Calculated properties

* Mg (P63/mmc), decohesion between adjacent (01-12) planes, interlayer spacing 0.63 Å at the cleavage plane: r²SCAN unrelaxed separation energy at an opening displacement of 0.15 Å 0.028 J m⁻², unrelaxed separation energy at an opening displacement of 0.3 Å 0.099 J m⁻², unrelaxed separation energy at an opening displacement of 0.45 Å 0.200 J m⁻², unrelaxed separation energy at an opening displacement of 0.6 Å 0.318 J m⁻², unrelaxed separation energy at an opening displacement of 0.8 Å 0.487 J m⁻², unrelaxed separation energy at an opening displacement of 1.05 Å 0.694 J m⁻²
* TiN (Fm-3m), cleavage through a sheet of interstitial H in the (100) plane, 2.79 H per nm² or 1 per 4 primitive cells of the plane, neutral cell, cut between atomic planes 2.12 Å apart, with Ti and N outermost on both sides: r²SCAN unrelaxed separation energy at an opening displacement of 0.25 Å 0.425 J m⁻², unrelaxed separation energy at an opening displacement of 0.36 Å 0.724 J m⁻², unrelaxed separation energy at an opening displacement of 0.45 Å 0.971 J m⁻², unrelaxed separation energy at an opening displacement of 0.65 Å 1.469 J m⁻², unrelaxed separation energy at an opening displacement of 0.9 Å 1.942 J m⁻², unrelaxed separation energy at an opening displacement of 1.4 Å 2.488 J m⁻²
* Ir (Fm-3m), decohesion between adjacent (110) planes, interlayer spacing 1.36 Å at the cleavage plane: r²SCAN (remark: r2SCAN probably overstates the clean faces' magnetism) unrelaxed separation energy at an opening displacement of 1.05 Å 3.585 J m⁻², unrelaxed separation energy at an opening displacement of 1.4 Å 4.631 J m⁻², unrelaxed separation energy at an opening displacement of 1.9 Å 5.646 J m⁻², unrelaxed separation energy at an opening displacement of 2.6 Å 6.364 J m⁻², unrelaxed separation energy at an opening displacement of 3.6 Å 6.687 J m⁻², decohesion energy for complete rigid separation 6.777 J m⁻²